First-principles data

[r2SCAN+rVV10] a free-standing (111) film of 8 cation layers cut from polar orthorhombic (Pca21) HfO2, polar axis c, with 1 × (F⁻ added on the positive face and O replaced by F on the negative face) per 45 Å² cell (remark: not checked against measurements): tensile (+) or compressive (−) surface stress along the cell's 7.11 Å axis = 4.35 N/m, transverse surface stress (90° to the 7.11 Å cell axis, tensile > 0) = 3.37 N/m, surface shear stress magnitude along the 7.11 Å cell vector = 0.08 N/m